Simulation summary

According to HSE, Sr₃Si₂As₄ [C2/c] has a theoretical lowest direct bandgap of 1.50 eV and a theoretical fundamental gap including spin–orbit effects of 1.47 eV.
According to r2SCAN+U, scaled to measurement, Na₆Ag₄Mg₅Si₅O₂₀ [Pc] (ion: Mn2+) has a r²SCAN+U emission energy Eem of Mn²⁺ of 2.46 eV.
According to r2SCAN+U+rVV10, Sr₃CuO₂(O₂)₂ [P2₁/c] has a mass per unit volume of 4.86 g/cm³ and an energy above the lowest-energy combination of other phases of 27 meV/atom.
According to r2SCAN+rVV10, OsSbS [P2₁] has a V/N of 18.5 A^3/atom.